Calculated properties

Formula, Space group, System, Method, Remark, Result
Co4Al3GaGe4, I4mm, -, PBEsol, without LO-TO splitting, highest optical phonon frequency at Γ 363 1/cm
In2CuPSe2, No. 119, under 2 GPa, BLYP+SOC, -, lowest optical phonon frequency at Γ (imaginary shown as negative) 50.12 1/cm
AgMg2GaO4, I-42m, -, PBEsol, -, average electron effective mass 0.27 mₑ
Cd2CaC3N6, No. 12, -, PET-OMAD-S (machine-learned potential), -, E_f -0.3 eV/atom
Mn2B, I4/mcm, +2% biaxial strain in the (100) plane, HSE06, -, density of states N(E) averaged over approximately E_F ± 0.2 eV 0.502 states/eV per atom; E(ε) − E(0) 13.14 meV/atom; average in-plane stress (tensile positive) 12.27 GPa
LiSiNO, No. 160, -, HSE06, -, theoretical bandgap 5.7 eV